{"formula": "H interstitial in amorphous In-Ga-Zn-O (In:Ga:Zn = 5:1:3)", "xc": "HISS", "remark": "a learned potential made the glass; not checked against measurements; some of its traps are shallow in r2SCAN, and may ionise in a larger cell", "transition energy E(+1/-1), standard deviation over sites [eV]": 0.23, "standard deviation over sites of the transition level ε(+1/-1), including any exothermic hop at each charge [eV]": 0.23}
{"formula": "interstitial H in non-crystalline In-Zn oxide of metal ratio In:Zn = 1:1", "xc": "DD-PBE0", "remark": "a learned potential made the glass; not checked against measurements; some of its traps are shallow in r2SCAN, and may ionise in a larger cell", "transition energy E(+1/-1), standard deviation over sites [eV]": 0.26, "standard deviation over sites of the transition level ε(+1/-1), including any exothermic hop at each charge [eV]": 0.25, "SD over sites of the (+1/-1) CTL (hydridic H only at q = -1) [eV]": 0.21}
{"formula": "an O vacancy in amorphous Ga-Zn oxide (Ga:Zn = 1:5)", "xc": "DD-PBE0", "remark": "a learned potential made the glass; not checked against measurements", "transition energy E(+2/0), standard deviation over sites [eV]": 0.34, "standard deviation over sites of the transition level ε(+2/0), including any exothermic hop at each charge [eV]": 0.28, "site-to-site spread (SD) of the +2/0 CTL, both charge states held at one site [eV]": 0.32}
{"formula": "interstitial H in non-crystalline In-Ga oxide of metal ratio In:Ga = 1:2", "xc": "r²SCAN", "remark": "a learned potential made the glass; not checked against measurements; the RPA puts such levels lower in energy; some of its traps are shallow in r2SCAN, and may ionise in a larger cell", "transition energy E(+1/-1), standard deviation over sites [eV]": 0.21, "standard deviation over sites of the transition level ε(+1/-1), including any exothermic hop at each charge [eV]": 0.21}
{"formula": "F-doped amorphous In-Zn-O (one F_O, In:Zn = 1:3)", "xc": "r²SCAN", "remark": "a learned potential made the glass; not checked against measurements; some sites trap no further electrons; some of its traps are shallow in r2SCAN, and may ionise in a larger cell", "transition energy E(+1/-1), standard deviation over sites [eV]": 0.49}
{"formula": "O interstitial in amorphous In-Ga-Zn-O (In:Ga:Zn = 3:2:1)", "xc": "DD-PBE0", "remark": "a learned potential made the glass; not checked against measurements, and a related check on crystals missed", "transition energy E(0/-2), standard deviation over sites [eV]": 0.16, "width (standard deviation) of the distribution over sites of VBM-referenced (0/-2) transition levels [eV]": 0.18}
{"formula": "O-site vacancy in the amorphous phase of InGaZnO4", "xc": "HSE", "remark": "a learned potential made the glass; not checked against measurements; the RPA puts such levels lower in energy; some of its traps are shallow in r2SCAN, and may ionise in a larger cell", "transition energy E(+2/0), standard deviation over sites [eV]": 0.32, "standard deviation over sites of the transition level ε(+2/0), including any exothermic hop at each charge [eV]": 0.33, "site-to-site spread (SD) of the +2/0 CTL, both charge states held at one site [eV]": 0.33}
{"formula": "O-site N dopant in amorphous InGaZnO (In/Ga/Zn = 2/1/1)", "xc": "r²SCAN", "remark": "a learned potential made the glass; not checked against measurements, and a related check on crystals missed", "transition energy E(+1/-1), standard deviation over sites [eV]": 0.22, "width (standard deviation) of the distribution over sites of VBM-referenced (+1/-1) transition levels [eV]": 0.22}